{"compound": "isolated system of two neutral nitrogen atoms", "system": "lowest electronic state found, spin-unrestricted", "method": "scalar-relativistic LDA", "remark": "unlike r2SCAN's", "difference between the numbers of majority- and minority-spin electrons at 0.05 Å": 0.00, "difference between the numbers of majority- and minority-spin electrons at 0.25 Å": 0.00, "difference between the numbers of majority- and minority-spin electrons at 0.3 Å": 0.00}
{"compound": "aminated monoclinic HfO₂(001) surface with 3.8 NH₂ and 3.8 OH groups per nm² (all in bridging sites)", "system": "reaction SiMe3(NMe2) → SiMe3* + NMe2* (SiMe3(NMe2) = (dimethylamino)trimethylsilane), 1.06 nm² cell, gas at 10 Pa", "method": "transition-state theory on rev-vdW-DF2//r²SCAN+rVV10", "remark": "this method missed its lab check on sticking probabilities; the slab has a lower form; with estimated vibrations", "log10 of the rate constant from the adsorbed state in s⁻¹ at 250 °C": 0.2}
{"compound": "trisilylamine adsorbed on bare TiN(111), ending in Ti", "system": "coverage 1.08 per nm², intact", "method": "r²SCAN+rVV10", "remark": "may include a change of the slab's magnetic state; the slab's magnetism is unchecked; the slab's magnetism is probably much exaggerated; at best metastable, as a reacted form is lower in r2SCAN+rVV10", "deformation energy of the substrate [eV]": 0.11, "energy cost of distorting the adsorbate from its free geometry to its adsorbed geometry [eV]": 4.44, "adsorbate-surface interaction energy E_int at the adsorbed geometry [eV]": -11.30, "dispersion component of the adsorption energy from the nonlocal correlation functional [eV]": -0.69}
{"compound": "bulk SnF4", "space_group": "I4/mmm", "system": "etch reaction SnF4(s) + pyridine(g) → SnF4(py)(g) (py = pyridine)", "method": "HSE06-D3(BJ)//r²SCAN+rVV10", "remark": "only r2SCAN+rVV10 has a lab check's verdict", "ΔE_overall per atom removed [eV]": 0.41}
{"compound": "aqueous reaction of HF with the hydrogen-terminated Si10 cage that cleaves the SiH(OH)-Si bond at an edge site representing the (100) surface", "system": "3 further explicit waters, etchant at 1 mol/L, associative path", "method": "ωB97M-V/C-PCM//B3LYP-D4", "remark": "this method missed its lab check; the change with temperature is unreliable", "log₁₀(k_TST/s⁻¹) per bond (80 °C, [etchant] = 1 M)": -0.5}
{"compound": "Al(N(CH₃)₂)_ads + H_ads → Al_ads + HN(CH₃)₂_ads on a CoAl(110) slab with a mixed Al/Co top layer", "method": "rev-vdW-DF2", "remark": "the saddle is only one stage's, and another may be higher; DFT didn't follow the whole path", "Al-N bond length in the transition state (breaking bond) [Å]": 3.61, "N-H bond length in the transition state (forming bond) [Å]": 1.03, "ν_imag of the transition state (magnitude, slab frozen) [cm⁻¹]": 94, "net charge on the adsorbate at the saddle point (Bader partitioning) [e]": 0.79, "zero-point energy correction to the forward activation energy [eV]": 0.13}
{"compound": "CH₂CCHC(a) → CH₂CCC(a) + H(a) on NiSi(111)-Ni/Si", "method": "RPBE//rev-vdW-DF2", "forward barrier E_a,fwd, referenced to the adsorbed reactant [eV]": 1.64}
{"compound": "a-SiO₂ (4.1 OH/nm²)", "system": "MoOF4 adsorbed on a full inhibitor layer of (dimethylamino)trimethylsilane (bound by SiMe3(NMe2) + H* → SiC3H9* + C2H7N; 2.8 per nm²), 1.45 nm² cell", "method": "HSE06-D3(BJ)//r²SCAN+rVV10", "remark": "not checked against measurements; one patch of a glass that a learned potential made; the slab has a lower form", "molecular ΔE_ads (negative for binding) [eV]": -0.54}
{"compound": "the sublimation 2 AlCl3(s) → Al2Cl6(g)", "system": "layered structure, space group C2/m, 2 formula units per primitive cell", "method": "rev-vdW-DF2", "remark": "this method missed its lab check on differences between like compounds", "ΔZPE of sublimation [kJ/mol]": -4.2}
{"compound": "iPrOH adsorbed on bare monoclinic ZrO2(-111)", "system": "coverage 0.75 per nm², intact", "method": "RPBE-D3//r²SCAN+rVV10", "E_ads (negative for stable adsorption) [eV]": -1.25}
{"compound": "H-passivated Si₀.₅Ge₀.₅(100)-2×1 (1 H/dimer atom) at an added O coverage of 13.1 atoms nm⁻²", "system": "removal of one surface atom as SiO(g), 1.23 nm² cell", "method": "r²SCAN+rVV10", "remark": "not checked against measurements; a rebuilt layer, which a real surface needn't reach; an upper bound; one random arrangement of the alloy", "minimum removal energy over the sites sampled, any ligands coming from the surface [eV]": 5.70}
{"compound": "one additional O atom incorporated in an amorphous Ir₄₅Ta₅₅ matrix", "system": "in one cell, at the highest saddle of the easiest endless path, with nearby atoms Ta 2.01, Ta 2.04, Ta 2.12, Ir 2.21 Å away, without zero-point energy", "method": "RPBE on rescaled r²SCAN geometries", "remark": "not checked against measurements; a site's energy may be too low, if the glass itself settled; for H in metallic glasses such barriers are mostly above the measured ones; a learned potential made the glass", "diffusion activation energy E_D [eV]": 2.11}
{"compound": "Si-Ge bond breaking by HF₂⁻(aq) in SiGe modeled as a SiH(GeH₃)F-GeH₃ cluster", "system": "3 further explicit waters, etchant at 1 mol/L, associative path", "method": "ωB97M-V/SMD//B3LYP-D4", "remark": "this method missed its lab check; rough, as its top isn't a saddle; B3LYP-D4 and ωB97M-V disagree, so the saddle may be misplaced; ωB97M-V's barriers for Ge and SiGe are far above those from measured etch rates", "ΔG‡(25 °C, largest rise from reactants or any earlier minimum) [kJ/mol]": 46.0, "log₁₀(k_TST/s⁻¹) per bond (25 °C, [etchant] = 1 M)": 4.7, "log10 of the bimolecular Eyring rate constant per bond (L mol⁻¹ s⁻¹, 25 °C, dilute limit)": 4.7}
{"compound": "Bi adsorbed on free-standing single-layer 2H-MoSe₂", "method": "r²SCAN+rVV10", "remark": "such values missed their lab check", "donor level (+1/0) above E_v [eV]": 0.31, "donor level (+1/0) below E_c [eV]": 1.26, "Fermi-level position of the +1/0 charge-state transition, with the vacuum level as zero [eV]": -5.27, "acceptor level (0/-1) above E_v [eV]": 1.95, "acceptor level (0/-1) below E_c [eV]": -0.38, "Fermi-level position of the 0/-1 charge-state transition, with the vacuum level as zero [eV]": -3.63}
{"compound": "gas-phase dissociation SiH(NMe2) → Si(NMe2) + H", "method": "r²SCAN-D4//ωB97X-D3(BJ)", "remark": "not checked against measurements", "bond dissociation energy D_0 [eV]": 3.06}
{"compound": "m-Hf₀.₅Zr₀.₅O₂ (1̄01) slab in vacuum (P21/c, 10 cation layers)", "system": "Hf and Zr in alternate planes, bare", "method": "PBEsol on r²SCAN+rVV10 geometries", "remark": "not checked against measurements", "γ_surf (mean of both faces) [J m-2]": 1.42, "excess energy over the monoclinic bulk crystal (space group P21/c) [meV per cation]": 309.8, "magnitude of the vacuum-level step across the film [eV]": 0.01}
{"compound": "La + Au system (two neutral atoms in free space)", "system": "lowest electronic state found, classical scattering by the repulsive part of the potential, La striking Au at rest, by laboratory energy", "method": "scalar-relativistic r²SCAN", "remark": "not checked against measurements", "S_n(E = 171 eV) [eV Å²]": 468, "S_n(E = 512 eV) [eV Å²]": 948, "S_n(E = 1705 eV) [eV Å²]": 1890, "S_n(E = 5116 eV) [eV Å²]": 3200}
{"compound": "the aqueous cleavage of the Si-N bond of Si(OH)3-NHSiH3 (a cluster model of silicon nitride) by NH2O⁻", "system": "3 further explicit waters, etchant at 1 mol/L, associative path", "method": "ωB97M-V/C-PCM//B3LYP-D4", "remark": "this method missed its lab check; ωB97M-V's Si-N barriers are far below those from measured etch rates", "ΔG‡(25 °C, largest rise from reactants or any earlier minimum) [kJ/mol]": 60.3, "log₁₀(k_TST/s⁻¹) per bond (25 °C, [etchant] = 1 M)": 2.2}
{"compound": "MoOBr₄* dissociation to MoBr₄* + O* at the (321) surface of molybdenum", "method": "rev-vdW-DF2", "remark": "this method puts whole depositions too far uphill", "reaction energy E_rxn, non-interacting separate adsorbates [eV]": -1.59}
{"compound": "gas-phase dissociative ionization e⁻ + FeCpMe(CO) → FeCp(CO) + CH3⁺ + 2 e⁻", "method": "B2GP-PLYP-D3(BJ)//ωB97X-D3(BJ)", "remark": "not checked against measurements; spin-contaminated", "thermodynamic threshold energy at 0 K [eV]": 11.99}
{"compound": "gas-phase reaction Cr(hfac)3 → Cr(hfac)2 + hfac", "system": "hfac: hexafluoroacetylacetonato", "method": "PBE0-D3(BJ)", "r(Cr-O), leaving ligand, reactant geometry [Å]": 1.969, "total Wiberg-Mayer bond order to the dissociating ligand": 0.79, "q_Bader(LG), reactant (LG = leaving group) [e]": -0.66, "electronic dissociation energy to unrelaxed fragments [kJ/mol]": 468}
{"compound": "N vacancy near the interface of SiO₂ on the polar faces of GaN", "system": "1.3 Å into the GaN from interface 1, the Ga face, (0001), of GaN against SiO2, at a site bonded to 4 Ga", "method": "DFT (r2SCAN)", "remark": "one site in one model; the defect moves or rebonds away from this site; includes a wider rearrangement of the stack; the same calculation in HSE06 missed its lab check", "Fermi level position above the GaN VBM where the stable charge state changes between +1 and 0 [eV]": 2.11}
{"compound": "a-Al₂O₃ (7.2 OH/nm²)", "system": "MoOF4 adsorbed on a full inhibitor layer of acetic acid (bound by AcOH + OH* → C2H3O2* + H2O; 5.4 per nm²), less one molecule per cell,, 1.11 nm² cell", "method": "r²SCAN+rVV10", "remark": "a better pose may have been missed; one patch of a glass that a learned potential made; the reference layer relaxed to a lower form; the slab has a lower form", "nearest-neighbor distance from the molecule's Mo to inhibitor O [Å]": 2.27, "Mo height of the precursor above the pristine layer's top heavy atom [Å]": 0.7, "sum of the Bader net atomic charges over the adsorbed molecule [e]": -0.11}
{"compound": "boron-doped Al₀.₆₇Sc₀.₃₃N, hexagonal BN-like polymorph with planarity enforced, 8.33% cation-site doping", "system": "clamped to the wurtzite phase's (0001) plane at -1% biaxial strain, one quasi-random Al28Sc16B4N48 cell", "method": "r²SCAN+rVV10", "effective coordination number of N": 3.0, "average length of bonds to N [Å]": 1.808}